First-principles data

MACE-MPA-0 (machine-learned potential) predicts that CaZrSn2O7 in C2 has a heat of formation of -2.44 eV per atom.

rSCAN gives InAl2As2Bi in Pm (remark: doubtful: it includes the strain energy of another functional's geometry) a heat of formation of -0.31 eV per atom.